r²SCAN predicts that As substituting for Mn (5-fold site) in eta-Mn3N2 (I4/mmm) (1 in 24) has a lattice parameter a of 2.981 Å, a unit cell dimension c of 12.06 Å, a mean dopant–neighbour distance over the 5 closest atoms of 2.406 Å and a relative change in volume per atom of 1.724 %.